Calculated properties

According to PBEsol, BaGe7As12 (R-3, #148) has an orientationally averaged effective hole mass (harmonic average) of 0.412 m_0. According to TPSS, face-centered cubic rhodium metal has a near-Fermi-level density of states (DOS, window half-width ≈ 0.4 eV) of 1.392 states/eV per atom.